Computed values

V_O + 2 Cl near the a-HfO2/a-In2O3 interface, 0.6 Å into the a-In2O3 from interface 1 | r2SCAN (remark: one site in one model; the glass itself may hold the carrier; includes a wider rearrangement of the stack; the same calculation in HSE06 missed its lab check) | +2/0 CTL referenced to the VBM of amorphous In2O3 0.42 eV
hexagonal wurtzite Al0.67Sc0.33N with a cation-site Be fraction of 8.33% and an anion-site O fraction of 8.33%, 0 GPa, Al28Sc16Be4N44O4 quasirandom supercell, single configuration | r2SCAN+rVV10 | average Bader charge per Al atom 2.50 e | average Bader charge per Sc atom 1.90 e | average Bader charge per Be atom 1.73 e | average Bader charge per N atom -2.30 e | average Bader charge per O atom -1.55 e
pseudomorphic Ta/Re(0001) | RPBE (remark: the same calculation in r2SCAN+rVV10 missed its lab check on wetting) | energy per atom to add ML 1, referenced to strain-free bulk metal (negative if wetting) 0.20 eV | incremental formation energy per atom of layer 2 vs. unstrained bulk metal 0.24 eV | incremental formation energy per atom of layer 3 vs. unstrained bulk metal 0.29 eV | γ(1 ML/substrate) − γ(bare substrate), with μ_metal = E_bulk 0.48 J/m² | adsorption energy per atom of the first monolayer, free-atom reference (positive = exothermic) 7.27 eV | energy per film atom to move the first monolayer from on top of the substrate to just below its top layer 0.17 eV
O-vacancy defect near the interface of an amorphous HfO2 film on amorphous InGaZn4O7, a-InGaZn4O7 side, 5.1 Å from interface 2, local coordination 2 Ga + 2 Zn | HSE06 (remark: one site in one model; the defect moves or rebonds away from this site) | integrated spin density in charge state +2 0.00 Bohr magnetons | shortest interatomic distance across the vacant site, Ga-Zn, for charge state q = +2 2.98 Å
gas-phase reaction MoO2F → MoOF + O | rev-vdW-DF2//PBE0-D3(BJ) (remark: not checked against measurements) | ΔrH(298 K) 686.0 kJ mol⁻¹
nickel replacing aluminum at a Σ5 (310)[001] symmetrical tilt boundary in CsCl-structured NiAl, number of solute atoms per unit GB area = 1.29 nm⁻² | PBEsol + Landauer transport (remark: the same calculation in r2SCAN missed its lab check on pure metals' clean boundaries; may not be converged) | solute-induced increase in specific grain boundary resistance -0.010 fΩ m² | resistance–area product (RA) 0.546 fΩ m² | mean probability of electron backscattering at the interface 35.5 % | Landauer–Büttiker conductance per unit area 0.6496 ×10¹⁵ S/m²
free-standing 2H-MoS2 monolayer with Sn at the S site | HSE06 (remark: such sites, shapes and spins missed their lab check) | net magnetic moment from spin at q = 0 2 Bohr magnetons | nearest-neighbor Sn–Mo distance in charge state 0 2.99 Å | QB(Sn) at q = 0 0.58 e | net magnetic moment from spin at q = -1 1 Bohr magnetons | nearest-neighbor Sn–Mo distance in charge state -1 2.89 Å | QB(Sn) at q = -1 0.45 e
aqueous-phase silicon–germanium bond oxidation of Si(OSiH3)(GeH3)2-GeH3 (a model cluster for SiGe covered by its native oxide) with peracetic acid as the oxidizer, single-step oxidation in 1 M etchant, 3 extra water molecules treated explicitly | ωB97M-V/SMD//B3LYP-D4 (remark: this method missed its lab check) | complexation free energy at 25 °C (reactant complex minus separated reactants) 23.2 kJ mol⁻¹ | Gibbs energy of the transition state relative to the separated reactants (Si-O forms, Ge-O forms, Si-Ge breaks, O-O breaks and H transfer, 25 °C) 98.7 kJ/mol | ΔGPC relative to isolated reactants (T = 25 °C) -430.2 kJ mol⁻¹
the gas-phase dissociation ReO2(OMe) → ReO(OMe) + O | r2SCAN-D4//ωB97X-D3(BJ) (remark: not checked against measurements) | bond dissociation energy at 0 K 7.22 eV
β-N4Si3, manganese substituting for silicon (MnSi), charge -2, spin 5/2, about Cs symmetry, nucleus: N with 2 Si at 1.64 Å and 1 Mn at 1.99 Å, 1.99 Å from the atom with the most spin | HSE06 | isotropic ¹⁴N hfcc 1.12 MHz | dipolar hyperfine coupling T of ¹⁴N (A∥ = A_iso + 2T) 0.45 MHz | e²Qq/h (¹⁴N) 1.44 MHz | electric field gradient asymmetry parameter 0.48 | spin-up minus spin-down electron count in the atom's Voronoi cell 0.074 electrons | s contribution to the site's PAW-sphere spin magnetisation 0.001 electrons
the aqueous cleavage of the B-F bond of [B(OH)F2-F]⁻ by OH⁻, 3 further explicit waters, etchant at 1 mol/L, an alternative to the lowest path found, direct path with no adduct | ωB97M-V/SMD//B3LYP-D4 (remark: this method missed its lab check; continuum solvation is poor at so high a charge) | ΔG‡ at 25 °C (maximum rise in G from the reactants or any prior minimum) 132.2 kJ mol⁻¹
ZrO2 in the antipolar Pbca phase with Al substituting on 6.25% of cation sites and O-site vacancies on 1.56% (compensating) plus 3.12% (uncompensated) of O sites, 0 GPa, Zr30Al2O61 quasirandom supercell, single configuration | r2SCAN (remark: not checked against measurements) | pseudocubic short-axis length 5.034 Å | intermediate pseudocubic lattice parameter 5.072 Å | longest edge of the pseudocubic cell 5.225 Å
gaseous HOCl, name: hypochlorous acid | ωB97X-D3(BJ) | harmonic vibrational wavenumber (mode 1 of 3, in increasing order) 800 cm⁻¹ | harmonic vibrational wavenumber (mode 2 of 3, in increasing order) 1283 cm⁻¹ | harmonic vibrational wavenumber (mode 3 of 3, in increasing order) 3823 cm⁻¹
dissociative electron attachment to gas-phase RuO2Br yielding RuOBr⁻ + O | ωB97M-V//ωB97X-D3(BJ) (remark: not checked against measurements; unsure, as CCSD(T) disagrees) | thermochemical threshold Eth(0 K) 2.05 eV
gaseous B(CF3), name: (trifluoromethyl)boron | PBE0-D3(BJ)//ωB97X-D3(BJ) | vertical ionization energy 10.14 eV | IE_ad 9.90 eV
indium zinc oxide (amorphous, 1 In per 1 Zn), O atom (bonded to 4 Zn; 3.01 Å from the defect) at an O vacancy holding one H (charge +1; as H on metal; the missing O was bonded to 1 In and 3 Zn; nearest metals Zn at 1.7 Å, In at 2.2 Å, Zn at 2.4 Å, Zn at 2.5 Å and In at 3.3 Å) | r2SCAN (remark: not checked against measurements; a learned potential made the glass; without the cell's charged background, about 0.2 eV higher per unit of positive charge; with the core hole its sign may differ) | O 1s XPS binding energy shift (initial-state approximation) referenced to the mean of all O sites in the defect-free film 0.26 eV | initial-state contribution to the O 1s binding energy shift, referenced to the same atom with no defect present -0.06 eV
TaF3* → TaF2* + F* on the Si-terminated TaSi2(10-12) surface | harmonic transition-state theory on rev-vdW-DF2 (remark: this method missed its lab check on barriers) | log10 of the forward rate coefficient in s⁻¹ at 200 °C 8.0 | log10 of the forward rate coefficient in s⁻¹ at 300 °C 8.9 | log10 of the forward rate coefficient in s⁻¹ at 400 °C 9.6 | log10 of the reverse rate constant in s⁻¹ at 300 °C, per site at unit coverages 6.8 | log10 of the reactive sticking probability at 300 °C 0.0
rutile TiO2 with 1 Mg for Ti and 1 O vacancy in 8 formula units, lowest arrangement found, (110) film clamped to the lattice of MoO2, space group P1, the ideal rutile cell's axes a ≤ b | PBEsol (remark: not checked against measurements; for one orientation of the dopants; the cell is polar, so this may be a frozen ferroelectric's response; undoped rutile TiO2 comes out much too soft; includes local shifts around the defects) | ionic polarization P_ion (nominal charges) 13.4 μC cm⁻²
wurtzite AlN with Ca on 8.33% of the cation sites and Zr on 8.33% of the cation sites, (0001) film at +3% biaxial strain, one quasi-random Al40Ca4Zr4N48 cell | r2SCAN (remark: not checked against measurements) | lattice parameter a 3.307 Å | lattice parameter c 4.928 Å
3C-SiC:Sb (F-43m, [Sb] = 3.0×10²¹ cm⁻³, 6.25% of Si sites), periodically repeated neutral dopants, lattice constants fixed at the undoped r2SCAN values, no SOC | LAK on r2SCAN geometries (remark: not checked against measurements) | band velocity at the Fermi surface normalized to the undoped band's (corrected for the dopant array's band folding) 1 | spectral weight of the band crossing EF after unfolding 99 % | Sb contribution to the band at the Fermi level 14 % | pre-doping band weight on the replaced atom at EF 4.8 %
gaseous In(acac)⁺, doublet, cation of: (acetylacetonato)indium | ωB97X-D3(BJ) | In partial atomic charge (Hirshfeld) 0.60 e | net Hirshfeld charge on the acetylacetonato ligand 0.40 e | Hirshfeld ρs(In) 0.01 | Hirshfeld spin population on the acetylacetonato ligand 0.99
gaseous CHCl⁻, doublet, anion of: chloromethylene | ωB97X-D3(BJ) | C partial atomic charge (Hirshfeld) -0.57 e | H partial atomic charge (Hirshfeld) -0.06 e | Cl partial atomic charge (Hirshfeld) -0.37 e | Hirshfeld ρs(C) 0.83 | Hirshfeld ρs(H) 0.06 | Hirshfeld ρs(Cl) 0.11
hydroxylated (0001) surface of α-quartz SiO2 (geminal silanols, 9.7 OH/nm²), ordered monolayer of the silanetriol C6H7F9O3Si (O-H* + R-Si(OH)3 → O-Si(OH)2R* + H2O, R = 1H,1H,2H,2H-perfluorohexyl), 3.25 × 10¹⁴ molecules/cm², 2 per cell | rev-vdW-DF2 (remark: the silanes aren't cross-linked) | number of gauche dihedrals in the tail chains 0 per cell | avg. no. of bonds to substrate 1 per molecule | mean bond length between adsorbate Si and surface O 1.66 Å
gas-phase reaction GaMe2(O2CH) → GaHMe2 + CO2 | CCSD(T)//PBE0-D3(BJ) (remark: not checked against measurements) | Δ‡H at 298 K (one step) 157.7 kJ mol⁻¹